AgInTe2(001)/Ge(100) interface by r2SCAN+rVV10 → shortest nearest-neighbour distance across the interface 2.66 Å
TaSi2(0001)/hexagonal CdSe(10-10) interface by r2SCAN+rVV10 → shortest nearest-neighbour distance across the interface 2.63 Å, interface dipole potential step ΔV -0.601 eV